crystal & space group & method & remark & result \\
\hline
KFeGeO4 & Cc & r2SCAN+U & - & maximum local moment m_max 3.80 Bohr magnetons; μ_0M_s 0.00 T; FM stabilisation energy against the most favourable competing order -7.8 meV per magnetic atom \\
Bi2Mn2Te5 & P-3m1 & r2SCAN & - & maximum local moment m_max 4.47 Bohr magnetons; μ_0M_s 0.00 T; FM stabilisation energy against the most favourable competing order -15 meV per magnetic atom \\
CuFe2O6 & P312 & r2SCAN & - & maximum local moment m_max 2.93 Bohr magnetons; μ_0M_s 0.00 T; FM stabilisation energy against the most favourable competing order -2 meV per magnetic atom \\
Re3Al2 & I4/mmm & r2SCAN & - & maximum local moment m_max 0.51 Bohr magnetons; μ_0M_s 0.13 T; abs((N_↑ − N_↓)/(N_↑ + N_↓)) at EF 25 %; FM stabilisation energy against the most favourable competing order 0.8 meV per magnetic atom \\
TiCrB4 & Pbam & r2SCAN & - & maximum local moment m_max 1.20 Bohr magnetons; μ_0M_s 0.00 T; abs((N_↑ − N_↓)/(N_↑ + N_↓)) at EF 0.0 %; FM stabilisation energy against the most favourable competing order -25 meV per magnetic atom \\
RbNaIrO4 & Cm & r2SCAN & - & maximum local moment m_max 0.29 Bohr magnetons; μ_0M_s 0.00 T; FM stabilisation energy against the most favourable competing order -3 meV per magnetic atom \\
SmScSb & I4/mmm & r2SCAN & 4f moments left out; the magnetic order is undecided & maximum local moment m_max 0.65 Bohr magnetons; μ_0M_s 0.21 T; abs((N_↑ − N_↓)/(N_↑ + N_↓)) at EF 4 %; FM stabilisation energy against the most favourable competing order -1 meV per magnetic atom \\
Li4Ni5O10 & C2/m & r2SCAN & - & maximum local moment m_max 1.29 Bohr magnetons; μ_0M_s 0.28 T; abs((N_↑ − N_↓)/(N_↑ + N_↓)) at EF 100 %; FM stabilisation energy against the most favourable competing order 8 meV per magnetic atom \\
EuMgAg & Pnma & PBE & - & maximum local moment m_max 6.83 Bohr magnetons; μ_0M_s 0.00 T; abs((N_↑ − N_↓)/(N_↑ + N_↓)) at EF 0.0 %; FM stabilisation energy against the most favourable competing order -3 meV per magnetic atom \\
iron mononitride & Pm-3m & r2SCAN & - & maximum local moment m_max 2.25 Bohr magnetons; μ_0M_s 1.33 T; abs((N_↑ − N_↓)/(N_↑ + N_↓)) at EF 26 %; FM stabilisation energy against the most favourable competing order 68 meV per magnetic atom \\
LiCeNi4As4 & Pmma & r2SCAN & - & maximum local moment m_max 0.77 Bohr magnetons; μ_0M_s 0.00 T; abs((N_↑ − N_↓)/(N_↑ + N_↓)) at EF 0.0 %; FM stabilisation energy against the most favourable competing order -10 meV per magnetic atom \\
PuF3 & P63/mmc & r2SCAN & the magnetic order is undecided & maximum local moment m_max 4.47 Bohr magnetons; μ_0M_s 1.12 T; FM stabilisation energy against the most favourable competing order 0.0 meV per magnetic atom \\